compound  case  functional  remark  result
amorphous SiO2 with 4.1 OH per nm²  reaction O-H* + Ru(dmpd)2 → O-Ru(dmpd)* + Hdmpd (Ru(dmpd)2 = bis(2,4-dimethylpentadienyl)ruthenium), 1.45 nm² cell  optB88-vdW//r²SCAN+rVV10  r2SCAN+rVV10 missed its lab check on barriers; a higher saddle may lie on the way; a lower path may exist; one patch of a glass that a learned potential made; the saddle may be that of another motion; the slab has a lower form  activation barrier relative to the adsorbed state 1.24 eV; transition-state energy relative to the separated reactants -0.27 eV
silicon (001)-2x1 passivated with chlorine except at the sites involved  reaction SnCl2(g) → SnCl2* (addition to dangling bonds; the Sn atom bridges the two sites) at the two atoms of one dimer (bare Si and bare Si), calculated in a cell of 2.36 square nanometers  r²SCAN+rVV10  this method missed its lab check on barriers; no saddle was found  activation barrier (from the start of the path) 0.00 eV